Simulation summary

| formula | symmetry | system | functional | result |
|---|---|---|---|---|
| tetragonal Ru₂Cu₇Al₃ | I-4m2, no. 119 | +3% biaxial strain parallel to (001), zero out-of-plane strain | BEEF-vdW | theoretical energy band gap 0.00 eV |
| Ni5Co2Cu4 | Cm | - | PBEsol | atomic volume 10.7 Å^3/atom |